DFT results

| Crystal | Symmetry | Case | Method | Remark | Isotropic hyperfine coupling constant of ¹⁷⁷Hf [MHz] | Axial part (A∥ − A$_{iso}$)/2 of the ¹⁷⁷Hf hyperfine tensor [MHz] |
|---|---|---|---|---|---|---|
| monoclinic HfO$_2$ | P2$_1$/c | carbon in an interstitial position (C$_{\mathrm{i}}$), charge +1, spin 1/2, about C1 symmetry, nucleus: Hf with 7 O at 2.04 to 2.32 Å, 3.35 Å from the atom with the most spin | PBEsol on HSE06 geometries | the isotropic part lacks core polarization | 17.7 | 1.31 |